Task: estimate the PBEsol result for SnGe (space group C2/m).
Answer: mean distance d<sub>avg</sub> of the 7 nearest atoms from the Sn site 2.990 Å